Simulation summary

Compound & System & Functional & Remark & Molecular adsorption energy (negative if bound) [eV] \\
\hline
methylated amorphous SiO2 with 2.8 Si-CH3/nm² and 1.4 OH/nm² (model of SiOCH) & bis(ethylcyclopentadienyl)ruthenium adsorbed on a full inhibitor layer of (diethylamino)trimethylsilane (bound by SiMe3(NEt2) + H* → SiC3H9* + C4H11N; 0.7 per nm²), slab cell with a surface area of 1.45 nm² & r²SCAN+rVV10 & not checked against measurements; one patch of a glass that a learned potential made; the slab may have a lower form & -0.76 \\
a-Al2O3 (7.2 OH/nm²) & GaCl3 adsorbed on a full inhibitor layer of (dimethylamino)trimethylsilane (bound by SiMe3(NMe2) + H* → SiC3H9* + C2H7N; 2.7 per nm²), less one molecule per cell,, slab cell with a surface area of 1.11 nm² & HSE06-D3(BJ)//r²SCAN+rVV10 & not checked against measurements; one patch of a glass that a learned potential made; the slab has a lower form & -2.27 \\
clean Ru(10-10) & (dimethylamino)trimethylsilane adsorbed, slab cell with a surface area of 0.92 nm² & RPBE//r²SCAN+rVV10 & not checked against measurements; its electronic state is in doubt; r2SCAN+rVV10's magnetism here may be an artefact & 0.16 \\
clean W(110) & bis(cyclopentadienyl)dihydridomolybdenum adsorbed on a full inhibitor layer of bis(dimethylamino)dimethylsilane (bound by SiMe2(NMe2)2 → SiC4H12N* + C2H6N*; 1.3 per nm²), less one molecule per cell,, slab cell with a surface area of 1.48 nm² & rev-vdW-DF2//r²SCAN+rVV10 & not checked against measurements & -4.07 \\